First-principles data

| Compound | Case | Functional | Remark | Free-cell lattice strain along a [%] | Lattice strain along b if the cell were freed [%] | (c − c₀)/c₀ expected on cell optimisation [%] | Solute lattice expansion coefficient (linear strain per solute number density) [Å³] | Theoretical change in Eg due only to the lattice strain from the dopants [eV] |
|---|---|---|---|---|---|---|---|---|
| MgZnO2 (Pmc21) with Si on 12.5% of the Zn sites (2.6×10²¹ cm⁻³) | ordered alloy, periodic array of neutral dopants, at the undoped r2SCAN lattice, site symmetry m | DFT (r2SCAN) | not checked against measurements; the host is distorted throughout the cell | -1.203 | -0.643 | 1.400 | -0.56 | -0.023 |